Relaxed structures from a DFT study of interstitial H near the interface of SiO2 on Ge(001)

They can include metastable forms and reference structures, such as a clean host or a free molecule. Learned potentials proposed many of the starting structures, and made any amorphous part.

A periodic cell (Ge192H9O142Si60, net moment 1 μB), relaxed in HSE06:
403
Lattice="11.3532 11.3532 0 -11.3532 11.3532 0 -0.0758 -0.4005 28.642" pbc="T T T"
O -0.03 5.704 0.379
O -5.73 11.216 0.382
O 5.614 11.231 0.379
O -0.052 17.079 0.384
Ge -1.516 10.116 0.631
Ge 9.804 10.187 0.564
Ge 6.839 6.882 0.72
Ge -4.429 6.869 0.805
Ge -1.08 4.382 0.891
Ge -1.109 15.76 0.887
Ge -6.861 10.045 1.05
Ge -4.671 12.463 1.046
Ge 6.668 12.484 1.041
Ge 3.654 3.683 1.053
Ge 1.137 6.794 1.129
Ge 4.489 10.06 1.054
Ge -9.359 13.199 1.099
Ge 1.976 13.217 1.101
Ge 3.624 15.066 1.052
Ge 1.097 18.176 1.151
Ge -3.029 16.835 2.059
Ge -0.223 20.035 2.05
Ge -2.924 5.471 2.162
Ge -0.184 8.578 2.153
Ge 0.051 2.737 2.303
Ge -5.718 8.329 2.321
Ge 5.641 8.347 2.314
Ge -2.918 11.263 2.267
Ge 8.428 11.288 2.257
Ge 0.03 14.105 2.308
Ge 2.718 5.47 2.418
Ge -8.52 11.284 2.372
Ge 2.831 11.306 2.372
Ge -5.893 14.075 2.382
Ge 5.441 14.098 2.369
Ge 2.684 16.839 2.44
Ge -1.851 18.646 3.245
Ge -1.545 7.029 3.58
Ge 1.32 9.842 3.647
Ge 1.289 21.192 3.64
Ge 4.183 6.95 3.71
Ge -4.266 9.767 3.714
Ge 7.07 9.801 3.707
Ge -1.468 12.674 3.657
Ge 9.879 12.688 3.655
Ge -4.335 15.484 3.659
Ge 7.017 15.472 3.659
Ge 4.177 18.295 3.722
Ge 1.322 4.125 3.875
Ge -7.145 12.616 3.882
Ge 4.227 12.615 3.877
Ge 1.375 15.41 3.898
H -0.759 17.651 4.216
Ge -0.139 5.627 5.109
Ge -2.882 8.361 5.142
Ge 2.738 8.401 5.084
Ge 8.437 8.393 5.122
Ge -0.064 11.247 5.108
Ge 11.282 11.258 5.103
Ge -2.898 14.073 5.093
Ge 8.444 14.075 5.099
Ge -5.734 16.894 5.116
Ge 5.628 16.891 5.123
Ge 2.721 19.744 5.081
Ge -5.692 11.173 5.179
Ge 5.661 11.19 5.179
Ge -8.586 14.05 5.239
Ge 2.807 14.011 5.253
Ge 0.067 16.768 5.375
Ge -1.521 4.173 6.526
Ge -4.323 6.959 6.547
Ge 1.329 6.992 6.537
Ge -7.19 9.777 6.534
Ge -1.464 9.803 6.536
Ge 4.179 9.781 6.536
Ge -4.314 18.302 6.532
Ge -1.452 21.143 6.52
Ge 1.327 1.279 6.587
Ge -4.287 12.638 6.552
Ge 1.337 12.617 6.595
Ge 7.072 12.634 6.561
Ge -1.524 15.443 6.613
Ge -7.138 15.487 6.577
Ge 4.232 15.478 6.587
Ge 1.411 18.34 6.632
Ge -0.09 2.744 7.941
Ge -5.76 8.362 7.949
Ge 5.605 8.359 7.941
Ge -2.92 5.551 7.988
Ge 2.765 5.559 7.953
Ge -0.063 8.4 7.993
Ge -8.593 11.204 7.972
Ge -2.882 11.211 7.968
Ge 2.768 11.192 7.981
Ge 8.479 11.199 7.96
Ge -0.075 14.042 7.997
Ge 5.645 14.047 7.993
Ge -5.722 14.052 7.981
Ge -2.918 16.901 7.995
Ge 2.825 16.898 8.014
Ge -0.06 19.747 8.001
Ge 1.354 4.126 9.376
Ge -1.494 6.968 9.405
Ge 4.197 6.958 9.374
Ge -4.343 9.791 9.354
Ge 1.352 9.807 9.424
Ge 7.016 9.787 9.354
Ge -7.162 12.621 9.38
Ge -1.475 12.624 9.393
Ge 4.196 12.617 9.385
Ge 9.878 12.655 9.352
Ge -4.317 15.473 9.412
Ge 1.365 15.469 9.393
Ge 7.046 15.476 9.418
Ge -1.491 18.316 9.413
Ge 4.232 18.31 9.42
Ge 1.353 21.167 9.42
Ge -0.074 -0.079 10.804
Ge 2.769 2.685 10.801
Ge -0.054 5.54 10.808
Ge 5.601 5.536 10.809
Ge -8.555 8.386 10.798
Ge -2.937 8.397 10.808
Ge 2.797 8.381 10.794
Ge 8.417 8.397 10.809
Ge -5.749 11.193 10.8
Ge -0.073 11.247 10.829
Ge 5.609 11.189 10.802
Ge -2.889 14.032 10.803
Ge 2.778 14.029 10.815
Ge 8.469 14.032 10.8
Ge -0.05 16.888 10.814
Ge 5.629 16.887 10.839
Ge -1.452 4.074 12.214
Ge 4.205 4.087 12.21
Ge 1.384 6.976 12.191
Ge 6.995 6.976 12.237
Ge 4.186 9.79 12.248
Ge -1.541 9.863 12.202
Ge 9.815 9.88 12.185
Ge -4.309 12.597 12.196
Ge 7.047 12.6 12.195
Ge -1.456 15.426 12.216
Ge 4.212 15.437 12.22
Ge 1.385 18.332 12.193
Ge 1.352 1.291 12.266
Ge -4.341 6.979 12.256
Ge -7.166 9.794 12.251
Ge 1.353 12.636 12.272
Ge -0.059 8.472 13.508
Ge -0.059 19.839 13.497
Ge -2.899 5.498 13.568
Ge 2.795 5.524 13.591
Ge -5.712 13.988 13.608
Ge 5.645 13.986 13.618
Ge -2.911 16.854 13.559
Ge 2.797 16.877 13.593
Ge -0.066 2.683 13.721
Ge -5.783 8.38 13.709
Ge 5.569 8.377 13.706
Ge -8.607 11.188 13.686
Ge -2.954 11.225 13.714
Ge 2.746 11.18 13.69
Ge 8.402 11.231 13.711
Ge -0.067 14.033 13.72
Ge -1.425 6.967 14.818
Ge -1.431 18.331 14.803
Ge -4.274 4.06 14.999
Ge -7.174 12.621 15.049
Ge -4.277 15.41 14.993
Ge 1.33 4.213 15.068
Ge 4.132 6.943 15.1
Ge 1.336 9.742 15.114
Ge 6.97 9.787 15.145
Ge 4.176 12.615 15.052
Ge 1.328 15.564 15.068
Ge 4.132 18.299 15.101
Ge 1.335 21.103 15.108
Ge -1.507 1.268 15.166
Ge -4.382 9.783 15.153
Ge -1.507 12.615 15.163
Ge 0.374 6.169 16.221
Ge 0.369 17.527 16.208
Ge 3.039 3.007 16.308
Ge 5.48 5.296 16.329
Ge -2.656 8.446 16.266
Ge 3.036 14.355 16.31
Ge 5.481 16.654 16.333
Ge 2.231 19.203 16.349
Ge -2.653 19.812 16.256
Ge -2.562 3.063 16.43
Ge 2.236 7.843 16.357
Ge -2.559 14.414 16.421
Ge -0.348 10.895 16.514
Ge 11.011 10.905 16.514
Ge -5.813 11.25 16.542
Ge 5.537 11.245 16.544
H -1.474 4.131 16.575
H -1.472 15.485 16.557
O -1.437 9.558 16.845
O -1.432 20.919 16.837
O 4.227 4.184 16.888
O 4.23 15.532 16.869
O -4.719 12.359 17.372
O 6.63 12.356 17.372
O -3.089 7.615 17.749
O -3.089 18.988 17.74
O 2.427 2.343 17.839
O -4.93 5.691 17.791
O -0.49 6.035 17.775
H 2.538 8.178 17.816
O -6.746 10.449 17.839
O 4.607 10.441 17.841
O 2.438 13.698 17.849
O -4.906 17.044 17.769
O -0.489 17.395 17.764
H 2.528 19.535 17.81
O -2.995 2.731 18.12
O -5.633 8.116 18.126
O 5.71 8.103 18.126
O -2.975 14.076 18.113
O -0.056 -0.017 18.214
O -0.064 11.331 18.213
Si 6.934 7.081 18.44
Si -4.425 7.079 18.454
Si -4.298 13.301 18.618
Si 7.04 13.298 18.621
O 1.29 4.528 18.749
O 1.232 15.837 18.77
Si -6.176 9.398 18.937
Si 5.178 9.389 18.939
O -5.458 14.337 19.002
O 5.868 14.321 19.005
Si 2.222 3.278 19.135
Si 2.23 14.635 19.144
Si 0.158 5.588 19.18
Si 0.136 16.941 19.177
O 8.964 10.591 19.348
O -2.399 10.583 19.355
Si -0.797 10.742 19.537
Si 10.565 10.743 19.537
O 3.576 15.347 19.638
O 3.58 3.917 19.686
O 6.419 10.004 19.741
O -4.948 10.015 19.755
O 0.817 6.884 19.891
O -0.282 9.262 19.913
O 0.819 18.228 19.884
O -0.272 20.613 19.901
O -7.295 8.887 19.964
O 4.067 8.887 19.977
O -4.051 12.461 19.966
O 7.295 12.457 19.966
O -4.075 18.365 20.037
O -0.931 4.892 20.128
O -4.091 7.014 20.055
Si 5.066 15.097 20.145
O -0.98 16.285 20.121
Si -3.713 10.911 20.221
Si 7.646 10.908 20.212
Si -6.263 15.096 20.152
O 1.597 2.424 20.353
O 1.682 13.756 20.383
O 5.633 16.544 20.493
O -5.744 16.573 20.453
O -0.489 0.384 20.774
Si 0.508 8.193 20.786
O -0.497 11.749 20.763
Si 0.513 19.541 20.776
Si -4.464 17.238 21.139
O -1.789 2.631 21.236
Si -4.448 5.878 21.162
O -1.796 13.995 21.215
Si -1.755 4.243 21.343
O -3.251 4.814 21.289
O 1.871 8.89 21.309
Si -1.782 15.607 21.334
O -3.289 16.151 21.288
O 1.876 20.235 21.309
Si -7.94 8.401 21.353
Si 3.408 8.41 21.364
O 3.38 6.788 21.505
O 3.383 18.133 21.483
O -6.207 14.344 21.583
O 5.053 14.312 21.559
O 7.88 10.645 21.779
O -3.483 10.651 21.789
O 1.697 15.908 21.85
Si -0.893 1.452 21.905
Si 1.628 2.911 21.9
O 1.692 4.556 21.854
Si -0.905 12.818 21.891
Si 1.637 14.263 21.923
O -0.272 7.681 22.115
O -0.274 19.035 22.104
Si 2.681 5.699 22.491
Si 2.684 17.056 22.48
O 0.381 2.172 22.585
O 6.487 6.413 22.623
O -7.14 9.085 22.581
O 4.187 9.113 22.593
O 0.366 13.539 22.572
O -1.029 4.611 22.746
O -4.845 6.392 22.654
O -8.45 13.784 22.746
O -1.049 15.972 22.734
O 2.871 13.805 22.841
Si -7.087 14.631 22.912
Si 4.25 14.639 22.926
O -1.676 12.04 23.081
O 9.682 12.024 23.09
O 3.881 4.837 23.164
Si -3.158 11.426 23.168
Si 8.194 11.419 23.159
O 3.886 16.205 23.164
O -4.169 12.661 23.403
O 7.187 12.66 23.382
O 1.778 6.581 23.503
O 4.855 11.535 23.55
O 1.781 17.941 23.488
Si 0.378 7.409 23.579
O -6.478 11.498 23.551
Si 0.38 18.766 23.566
Si -6.979 10.007 23.899
Si 4.336 10.05 23.903
O 5.137 14.107 24.14
O -3.021 16.755 24.13
Si -4.311 17.692 24.149
Si -1.427 5.159 24.205
O -3.011 5.359 24.155
Si -4.278 6.33 24.178
O 0.626 8.85 24.25
Si -5.55 12.628 24.23
Si 5.812 12.648 24.218
O -6.253 14.072 24.153
Si -1.443 16.528 24.191
O 0.634 20.207 24.233
O -3.363 10.374 24.372
O 7.962 10.37 24.358
O -0.656 6.551 24.465
O -0.651 17.909 24.455
O -3.798 7.814 24.552
O 7.483 7.823 24.562
O -8.421 10.171 24.584
O 2.889 10.227 24.579
O -5.84 9.391 24.881
O 5.465 9.432 24.892
Si -4.244 9.249 25.119
Si 7.06 9.269 25.116
Si -9.707 9.517 25.285
Si 1.632 9.533 25.296
O -5.255 17.054 25.318
O -1.124 4.147 25.431
O -5.213 5.745 25.387
O -1.158 15.513 25.419
O -5.263 12.36 25.804
O 6.099 12.38 25.792
O -10.516 10.625 26.149
O -3.073 13.807 26.074
O 8.297 13.811 26.072
O 2.23 8.364 26.24
O 0.798 10.603 26.188
O 2.195 19.694 26.25
Si -2.153 3.698 26.599
H -1.736 7.88 26.646
Si -2.183 15.063 26.589
H -1.765 19.29 26.613
O -3.844 9.294 26.695
O 7.461 9.328 26.688
Si -4.865 16.336 26.736
Si -4.817 4.992 26.787
Si -4.495 13.418 26.761
Si 6.873 13.426 26.756
O -5.373 14.796 26.831
O 6.008 14.811 26.841
O -3.189 4.924 26.942
O -3.237 16.279 26.913
Si 8.598 8.532 27.535
Si -2.711 8.509 27.56
Si -10.553 10.903 27.745
Si 2.434 8.373 27.833
Si 0.804 10.88 27.787
Si 2.412 19.737 27.841
O -1.444 14.627 27.947
O -1.423 3.245 27.955
O 5.858 5.799 27.989
O -5.413 5.764 28.087
O -9.691 12.23 28.065
O 1.656 12.22 28.074
O -7.439 8.821 28.21
O 3.933 8.8 28.225
O -4.176 12.839 28.216
O 7.186 12.835 28.207
H 3.934 3.632 28.258
H 3.908 15.02 28.258
O 2.032 6.932 28.397
O -9.92 9.555 28.444
O 10.701 11.077 28.422
O 2.032 18.305 28.441
O 1.459 9.533 28.46
O -0.616 11.035 28.536
O -3.372 18.803 28.538
O -3.33 7.467 28.607

A periodic cell (Ge192H9O142Si60, charge -1), relaxed in HSE06:
403
Lattice="11.3532 11.3532 0 -11.3532 11.3532 0 -0.0758 -0.4005 28.642" pbc="T T T"
O -3.234 19.17 0.101
O -0.027 5.701 0.397
O -5.744 11.174 0.42
O 5.637 11.203 0.392
O -0.183 17.186 0.477
Ge 9.835 10.082 0.635
Ge -1.532 10.127 0.651
Ge -4.461 18.032 0.702
Ge -4.434 6.876 0.811
Ge -1.211 15.784 0.812
Ge -1.08 4.379 0.904
Ge 3.668 3.658 1.093
Ge -6.875 10.019 1.096
Ge 4.535 10.005 1.071
Ge -4.716 12.474 1.052
Ge 6.686 12.453 1.062
Ge -9.364 13.192 1.114
Ge 1.967 13.198 1.123
Ge 3.637 15.026 1.054
Ge 1.14 6.782 1.166
Ge 1.099 18.163 1.168
Ge -3.642 15.784 1.268
Ge -2.928 5.473 2.166
Ge -0.188 8.581 2.161
Ge -0.154 19.978 2.201
Ge 0.046 2.726 2.317
Ge 5.696 8.24 2.279
Ge 8.44 11.245 2.27
Ge -2.931 11.302 2.27
Ge 0.002 14.153 2.253
Ge 2.722 5.454 2.445
Ge -5.709 8.324 2.355
Ge -8.534 11.279 2.394
Ge 2.854 11.277 2.367
Ge 5.451 14.074 2.379
Ge 2.701 16.818 2.414
Ge -5.924 14.041 2.469
H -2.338 17.597 2.876
Ge -1.55 7.033 3.587
Ge -1.464 12.715 3.644
Ge -4.322 15.508 3.624
Ge 4.191 6.948 3.722
Ge 7.086 9.735 3.699
Ge -4.258 9.786 3.722
Ge 1.318 9.849 3.653
Ge 9.878 12.669 3.663
Ge 7.014 15.468 3.661
Ge 4.168 18.286 3.725
Ge -1.424 18.509 3.726
Ge 1.325 21.214 3.687
Ge 1.315 4.114 3.892
Ge -7.19 12.582 3.918
Ge 4.206 12.617 3.886
Ge 1.302 15.475 3.865
Ge -0.145 5.626 5.112
Ge -2.885 8.371 5.146
Ge 2.731 8.396 5.077
Ge -0.078 11.268 5.092
Ge 11.286 11.268 5.135
Ge -2.919 14.102 5.077
Ge 8.442 14.068 5.098
Ge -5.707 16.9 5.118
Ge 5.62 16.889 5.124
Ge 2.74 19.754 5.105
Ge -5.695 11.176 5.195
Ge 5.664 11.161 5.162
Ge 2.754 14.055 5.231
Ge -0.097 16.988 5.158
Ge -2.874 19.771 5.201
Ge 2.759 2.698 5.268
Ge -1.529 4.174 6.527
Ge -4.33 6.964 6.543
Ge 1.323 6.995 6.538
Ge -1.464 9.816 6.53
Ge 4.165 9.782 6.531
Ge -4.28 12.654 6.547
Ge -1.524 15.532 6.525
Ge 1.319 1.296 6.617
Ge 4.225 4.151 6.576
Ge 7.03 6.976 6.554
Ge -7.175 9.78 6.556
Ge 9.887 9.847 6.583
Ge 1.32 12.637 6.583
Ge 7.058 12.63 6.55
Ge 4.207 15.486 6.578
Ge 1.35 18.351 6.579
Ge -0.092 14.107 7.941
Ge -0.101 2.76 7.96
Ge -2.928 5.557 7.983
Ge 2.762 5.564 7.953
Ge -5.756 8.364 7.96
Ge -0.069 8.409 7.985
Ge 5.59 8.378 7.951
Ge -8.592 11.211 7.981
Ge -2.889 11.222 7.961
Ge 2.756 11.211 7.965
Ge 8.463 11.244 7.996
Ge -5.722 14.06 7.978
Ge 5.624 14.051 7.976
Ge -2.921 16.916 7.987
Ge 2.781 16.916 7.978
Ge -0.063 19.767 8.007
Ge -1.488 1.337 9.379
Ge 1.349 4.142 9.383
Ge -1.501 6.978 9.399
Ge 4.183 6.972 9.377
Ge -4.34 9.799 9.357
Ge 1.345 9.823 9.41
Ge 7.002 9.806 9.363
Ge -7.161 12.633 9.382
Ge 4.184 12.627 9.379
Ge -1.481 12.67 9.353
Ge -4.319 15.486 9.405
Ge 1.351 15.485 9.381
Ge 7.03 15.481 9.402
Ge -1.498 18.331 9.409
Ge 4.201 18.317 9.396
Ge 1.35 21.181 9.428
Ge -0.081 -0.063 10.806
Ge 2.765 2.696 10.799
Ge 5.595 5.548 10.802
Ge -0.065 5.555 10.808
Ge -8.558 8.399 10.796
Ge -2.938 8.406 10.807
Ge 2.783 8.4 10.79
Ge 8.411 8.412 10.806
Ge -5.751 11.201 10.799
Ge 5.596 11.207 10.805
Ge -0.081 11.282 10.798
Ge -2.894 14.047 10.794
Ge 2.766 14.044 10.803
Ge 8.452 14.061 10.812
Ge -0.056 16.905 10.81
Ge 5.606 16.893 10.816
Ge -1.465 4.098 12.22
Ge 4.199 4.1 12.206
Ge -4.355 6.983 12.238
Ge 1.37 6.996 12.187
Ge 6.987 6.989 12.229
Ge 4.174 9.806 12.246
Ge -1.543 9.89 12.185
Ge 9.807 9.896 12.182
Ge -4.309 12.608 12.189
Ge 7.037 12.615 12.196
Ge -1.461 15.44 12.209
Ge 4.206 15.445 12.211
Ge 1.384 18.345 12.188
Ge 1.348 1.306 12.265
Ge -7.17 9.805 12.251
Ge 1.346 12.65 12.264
Ge -0.068 8.496 13.502
Ge -2.917 16.868 13.548
Ge -0.058 19.858 13.487
Ge -2.915 5.516 13.573
Ge 2.782 5.539 13.581
Ge -5.716 13.997 13.598
Ge 5.638 13.998 13.617
Ge 2.799 16.889 13.584
Ge -0.074 2.698 13.715
Ge -5.785 8.385 13.699
Ge 5.558 8.39 13.696
Ge -8.612 11.202 13.684
Ge -2.955 11.241 13.71
Ge 2.739 11.197 13.69
Ge 8.394 11.245 13.709
Ge -0.073 14.046 13.714
Ge -1.437 6.992 14.817
Ge -1.429 18.345 14.781
Ge -4.282 4.067 15.003
Ge -7.176 12.632 15.046
Ge -4.285 15.421 14.98
Ge 1.319 4.229 15.062
Ge 4.117 6.959 15.087
Ge -4.385 9.789 15.14
Ge 1.328 9.759 15.112
Ge 6.959 9.797 15.135
Ge 4.178 12.626 15.057
Ge 1.332 15.574 15.053
Ge 4.136 18.306 15.096
Ge 1.33 21.121 15.109
Ge -1.509 1.28 15.161
Ge -1.51 12.633 15.166
Ge 0.362 6.185 16.219
Ge 0.379 17.544 16.177
Ge -2.652 19.827 16.225
Ge 3.029 3.019 16.297
Ge 5.461 5.306 16.303
Ge -2.662 8.467 16.272
Ge 3.037 14.371 16.304
Ge 5.476 16.659 16.338
Ge 2.236 19.216 16.334
Ge -2.562 3.07 16.429
Ge 2.226 7.858 16.352
Ge -2.571 14.433 16.418
Ge -0.348 10.914 16.518
Ge 11.003 10.92 16.519
Ge -5.817 11.247 16.532
H -1.482 4.146 16.574
Ge 5.536 11.249 16.553
H -1.489 15.507 16.566
O -1.445 9.582 16.849
O -1.451 20.943 16.833
O 4.21 4.201 16.883
O 4.221 15.548 16.896
O -4.699 12.339 17.355
O 6.653 12.339 17.379
O -4.919 17.062 17.735
O -0.466 17.419 17.739
O -3.087 18.986 17.699
O 2.411 2.347 17.824
O -4.912 5.695 17.783
O -0.499 6.052 17.777
O -3.098 7.646 17.761
H 2.533 8.19 17.811
O -6.743 10.451 17.841
O 2.429 13.7 17.834
H 2.521 19.535 17.801
O 4.61 10.462 17.866
O -2.97 2.716 18.123
O -5.653 8.103 18.13
O 5.718 8.132 18.113
O -2.996 14.091 18.11
O -0.082 -0.006 18.225
O -0.046 11.337 18.219
Si 6.935 7.094 18.402
Si -4.428 7.085 18.456
Si -4.308 13.291 18.602
Si 7.067 13.282 18.626
O 1.277 4.533 18.737
O 1.321 15.904 18.723
Si -6.171 9.399 18.937
Si 5.18 9.398 18.952
O -5.498 14.302 18.966
O 5.896 14.31 19.004
Si 2.201 3.276 19.123
Si 2.228 14.639 19.127
Si 0.169 16.947 19.14
Si 0.147 5.59 19.18
O -2.377 10.601 19.356
O 8.957 10.553 19.384
Si -0.776 10.743 19.542
Si 10.557 10.737 19.549
O 3.559 3.905 19.687
O -4.921 10.005 19.73
O 3.59 15.252 19.7
O 6.408 10.006 19.779
O 0.812 6.876 19.903
O -0.266 9.258 19.906
O 0.81 18.226 19.893
O -0.251 20.616 19.901
O -7.277 8.905 19.984
O 4.071 8.878 19.986
O 7.319 12.447 19.977
O -4.058 12.46 19.955
O -0.944 16.214 20.028
O -4.063 18.367 19.993
O -0.939 4.885 20.125
O -4.097 7.015 20.058
Si -6.274 15.085 20.12
Si -3.7 10.914 20.211
Si 7.646 10.896 20.248
Si 5.101 15.069 20.16
O 1.562 2.424 20.335
O 1.577 13.794 20.338
O -5.733 16.561 20.383
O 5.629 16.541 20.47
O -0.508 0.376 20.791
Si 0.514 8.192 20.792
O -0.466 11.729 20.783
Si 0.521 19.542 20.784
Si -4.449 17.219 21.07
Si -4.458 5.874 21.159
O -1.786 13.969 21.196
O -3.268 16.133 21.192
O -1.799 2.628 21.252
Si -1.763 4.241 21.345
O -3.259 4.811 21.285
O 1.88 8.882 21.32
Si -1.763 15.584 21.257
O 1.889 20.226 21.312
Si -7.927 8.396 21.363
Si 3.416 8.395 21.374
O 3.374 6.771 21.49
O 3.404 18.124 21.479
O 5.156 14.311 21.588
O -6.197 14.355 21.56
O 1.675 4.549 21.846
O -3.474 10.649 21.778
O 7.87 10.64 21.818
O 1.703 15.913 21.845
Si -0.907 1.447 21.923
Si 1.615 2.904 21.884
Si -0.891 12.809 21.896
Si 1.624 14.271 21.889
O -0.275 7.691 22.121
O -0.261 19.046 22.116
Si 2.669 5.689 22.478
O 6.499 6.394 22.548
Si 2.702 17.046 22.476
O 0.377 2.166 22.587
O -7.145 9.069 22.605
O 4.204 9.07 22.615
O 0.374 13.541 22.579
O -1.01 15.997 22.628
O -1.038 4.615 22.746
O -4.862 6.38 22.652
O -8.447 13.774 22.701
O 2.899 13.776 22.727
Si -7.089 14.628 22.884
Si 4.269 14.61 22.909
O 3.869 4.827 23.146
O -1.675 12.038 23.081
O 9.677 12.021 23.114
Si -3.16 11.426 23.159
Si 8.194 11.4 23.208
O 3.894 16.174 23.152
O 7.184 12.636 23.438
O -4.174 12.662 23.368
O 1.773 6.573 23.493
O -6.484 11.495 23.524
O 1.809 17.942 23.483
Si 0.378 7.407 23.583
O 4.872 11.478 23.587
Si 0.399 18.754 23.573
Si -6.992 10.015 23.909
Si 4.369 9.987 23.94
O -2.991 16.731 24.012
O -6.263 14.07 24.125
Si -1.419 16.497 24.101
Si -4.282 17.659 24.065
Si -1.435 5.16 24.207
O -3.017 5.374 24.153
Si -4.293 6.332 24.18
Si -5.554 12.628 24.199
O 5.088 14.054 24.16
O 0.639 8.841 24.259
Si 5.799 12.613 24.259
O 0.642 20.184 24.265
O 7.984 10.346 24.412
O -3.378 10.377 24.36
O -0.627 17.865 24.432
O -0.656 6.547 24.467
O -3.83 7.823 24.544
O 7.518 7.786 24.491
O -8.439 10.194 24.585
O 2.925 10.162 24.622
O -5.856 9.412 24.901
O 5.508 9.374 24.922
Si 7.107 9.195 25.14
Si -4.258 9.26 25.124
O -5.223 16.984 25.204
Si -9.7 9.512 25.309
Si 1.644 9.497 25.325
O -1.153 15.424 25.27
O -1.138 4.14 25.427
O -5.22 5.739 25.389
O -5.265 12.361 25.765
O 6.086 12.367 25.835
O -3.039 13.751 26.086
O 8.292 13.802 26.09
O -10.532 10.593 26.186
O 0.819 10.583 26.202
O 2.205 8.314 26.27
O 2.248 19.701 26.257
Si -2.121 15.023 26.509
Si -2.158 3.694 26.607
H -1.73 7.906 26.656
O 7.525 9.162 26.709
O -3.845 9.301 26.692
Si -4.481 13.389 26.745
Si -4.819 16.331 26.652
H -1.747 19.08 26.711
Si -4.822 4.991 26.794
Si 6.869 13.422 26.783
O -5.326 14.791 26.812
O 6.005 14.809 26.847
O -3.181 16.253 26.805
O -3.193 4.922 26.94
Si 8.641 8.386 27.616
Si -2.715 8.523 27.57
O 5.929 5.928 27.81
Si -10.556 10.864 27.788
Si 0.811 10.862 27.803
O -1.25 14.681 27.806
Si 2.438 8.353 27.862
Si 2.417 19.698 27.857
O -1.42 3.251 27.96
O -5.417 5.761 28.094
O -9.712 12.206 28.086
O 1.667 12.197 28.09
O 3.935 8.805 28.221
O -4.216 12.698 28.154
O 7.185 12.842 28.236
O -7.437 8.738 28.279
H -7.382 14.971 28.304
H 3.924 14.981 28.26
O 2.06 6.916 28.448
O 1.967 18.264 28.396
O -9.899 9.523 28.466
O 1.454 9.51 28.48
O -0.616 11.022 28.535
O 10.713 11.001 28.503
O -3.34 7.459 28.59
